Computed values

Calculations on substitutional Cd on the Hf site in baddeleyite-type hafnium(IV) oxide (μ_tot(q = +1) = 1 μB, μ_tot(q = 0) = 0 μB) with DD-r2SCAN (remark: the same atoms are lower as another defect; such values missed their lab check) yield a PL FWHM (0 K, electron capture, initial charge +1) of 0.55 eV.